When InPb3 in Pm-3m is calculated with isotropic Eliashberg theory in PBEsol, the superconducting critical temperature T_c from the isotropic Eliashberg equations is 4.7 K.